rVV10 gives tungsten germanide (WGe<sub>2</sub>) (I4/mmm) (remark: doubtful: it includes the strain energy of another functional's geometry) a formation energy from the elements of 0.24 eV/atom. MACE-MPA-0 (machine-learned potential) predicts that ZrSi2-type HfSi<sub>2</sub> has a formation energy from the elements of -0.59 eV/atom. PBE predicts that Sc2InAlN4 (Cm) has a formation energy from the elements of -1.07 eV/atom. MS2 gives ordered Cs<sub>0.5</sub>Rb<sub>0.5</sub>O (Imm2) (remark: doubtful: it includes the strain energy of another functional's geometry) a formation energy from the elements of -1.08 eV/atom.